At the B3LYP-D4/C-PCM with no outer waters level, aqueous [Rh(C2H7NO)(H2O)4]³⁺ (octahedral, singlet, ligand bound by 1 alcohol OH and 1 amine N, protonated at coordinated alcohol O; ligand, in any protonation state: ethanolamine) (remark: a structure keeps a stray imaginary mode) shows a highest harmonic wavenumber of 3780 cm-1.